Q: What does HSE06 on r2SCAN geometries give for an O atom (bonded to 2 In and 1 Ga at 1.83 to 2.07 Å) in InGaZnO4 in the amorphous state (pristine structure from quench run 3) (remark: such values missed their lab check; a learned potential made the glass)?
A: The ¹⁷O C_Q is 5.44 MHz.